Calculated properties

formula & symmetry & system & functional & result \\
\hline
Ni2AgCuSn4 & P-3m1, trigonal & - & HSE06 & density of states within about 0.2 eV of the Fermi energy 0.293 states/eV per atom \\
Ti2Co3Cu & R-3m, rhombohedral & - & LAK & density of states within about 0.2 eV of the Fermi energy 1.099 states/eV per atom; spin polarization near E_F 39.94 %; highest spin moment of any atom 1.733 μB \\
BaMgAg2Al & I-4m2, tetragonal & +0.5% [110] uniaxial strain & r2SCAN & density of states within about 0.2 eV of the Fermi energy 0.535 states/eV per atom; strain energy E_s 0.050 meV per atom; uniaxial stress (tension positive) 0.136 GPa \\
GaSb & Fm-3m & - & LDA (VWN) & density of states within about 0.2 eV of the Fermi energy 0.564 states/eV per atom; mean Fermi velocity ⟨v_F⟩ 11.48 10⁵ m/s \\
Hf2TiTe6 & C2/m, monoclinic & (100) plane strained biaxially by +2%, remaining dimensions unchanged & SOGGA & density of states within about 0.2 eV of the Fermi energy 0.343 states/eV per atom \\
Y4InGaN2 & P-6m2, hexagonal & - & HSE06 & density of states within about 0.2 eV of the Fermi energy 0.422 states/eV per atom; isotropic shear modulus μ (Hill approximation) 60.22 GPa; VRH Young's modulus 148.8 GPa; elastic stiffness constant C11 172.3 GPa; elastic stiffness constant C12 53.24 GPa; elastic stiffness constant C13 53.46 GPa \\
Sc2RhCu & Fm-3m & - & r2SCAN & density of states within about 0.2 eV of the Fermi energy 0.616 states/eV per atom; mean Fermi velocity ⟨v_F⟩ 5.651 10⁵ m/s; isotropic shear modulus μ (Hill approximation) 43.20 GPa; VRH Young's modulus 115.8 GPa; elastic stiffness constant C11 169.3 GPa; elastic stiffness constant C12 96.32 GPa \\
TiW2Al5 & P4/mmm, tetragonal & -0.5% [110] uniaxial strain & LAK & density of states within about 0.2 eV of the Fermi energy 0.488 states/eV per atom \\
HfTa2Ge2 & P4/mbm & - & rMS-RPBEl & density of states within about 0.2 eV of the Fermi energy 0.262 states/eV per atom \\
Nb3Ta2Mo2 & R-3m, rhombohedral & - & vdW-DF3-opt1 & density of states within about 0.2 eV of the Fermi energy 0.945 states/eV per atom \\
ZrSe3 & Cmcm & at 1 GPa & LDA & density of states within about 0.2 eV of the Fermi energy 0.269 states/eV per atom \\
ZnIrBr6 & R-3, rhombohedral & - & vdW-DF-C09 & density of states within about 0.2 eV of the Fermi energy 0.660 states/eV per atom \\